## gas-phase reaction TaF4(NH2) → TaF3(NH2) + F
a collision-limit estimate on r²SCAN-D4//PBE0-D3(BJ) results
remark: not checked against measurements
log10 of an upper bound on the high-pressure rate constant in s⁻¹ at 200 °C: -49.0
log10 of an upper bound on the high-pressure rate constant in s⁻¹ at 300 °C: -37.3
log10 of an upper bound on the high-pressure rate constant in s⁻¹ at 400 °C: -29.1

## the gas-phase reaction SnCl3(OSiMe3) → SnCl3 + OSiMe3
a collision-limit estimate on PBE0-D3(BJ) results
remark: not checked against measurements
log10 of an upper bound on the high-pressure rate constant in s⁻¹ at 200 °C: -20.2
log10 of an upper bound on the high-pressure rate constant in s⁻¹ at 300 °C: -13.2
log10 of an upper bound on the high-pressure rate constant in s⁻¹ at 400 °C: -8.3

## the gas-phase reaction MnCp(CO)2(PH3) → MnCp(CO)2 + PH3
a collision-limit estimate on PBE0-D3(BJ) results
remark: not checked against measurements; a ground state's spin is unsure
log10 of an upper bound on the high-pressure rate constant in s⁻¹ at 200 °C: 3.1
log10 of an upper bound on the high-pressure rate constant in s⁻¹ at 300 °C: 5.8
log10 of an upper bound on the high-pressure rate constant in s⁻¹ at 400 °C: 7.8

## gas-phase reaction SCl → S + Cl
a collision-limit estimate on CCSD(T)//PBE0-D3(BJ) results
remark: not checked against measurements
log10 of an upper bound on the high-pressure rate constant in s⁻¹ at 200 °C: -14.5
log10 of an upper bound on the high-pressure rate constant in s⁻¹ at 300 °C: -9.3
log10 of an upper bound on the high-pressure rate constant in s⁻¹ at 400 °C: -5.7

## gas-phase reaction Ga(tBu)Cl2 → GaCl2 + tBu
a collision-limit estimate on CCSD(T)//PBE0-D3(BJ) results
remark: not checked against measurements
log10 of an upper bound on the high-pressure rate constant in s⁻¹ at 200 °C: -11.8
log10 of an upper bound on the high-pressure rate constant in s⁻¹ at 300 °C: -6.3
log10 of an upper bound on the high-pressure rate constant in s⁻¹ at 400 °C: -2.5

## gas-phase reaction AlH2(SiMe3) → AlH2 + SiMe3
a collision-limit estimate on CCSD(T)//PBE0-D3(BJ) results
remark: not checked against measurements
log10 of an upper bound on the high-pressure rate constant in s⁻¹ at 200 °C: -14.0
log10 of an upper bound on the high-pressure rate constant in s⁻¹ at 300 °C: -8.6
log10 of an upper bound on the high-pressure rate constant in s⁻¹ at 400 °C: -4.7

## gas-phase reaction GaBr3(AsH3) → GaBr3 + AsH3
a collision-limit estimate on r²SCAN-D4//PBE0-D3(BJ) results
remark: not checked against measurements
log10 of an upper bound on the high-pressure rate constant in s⁻¹ at 200 °C: 12.0
log10 of an upper bound on the high-pressure rate constant in s⁻¹ at 300 °C: 12.9

## the gas-phase reaction RuCl → Ru + Cl
a collision-limit estimate on ωB97M(2)//PBE0-D3(BJ) results
remark: not checked against measurements; spin-orbit coupling is treated only roughly
log10 of an upper bound on the high-pressure rate constant in s⁻¹ at 200 °C: -23.4
log10 of an upper bound on the high-pressure rate constant in s⁻¹ at 300 °C: -16.7
log10 of an upper bound on the high-pressure rate constant in s⁻¹ at 400 °C: -12.0